DFT results

Task: estimate the r²SCAN result for CoCu [C2/m].
Answer: magnetization M 0.92 μB per atom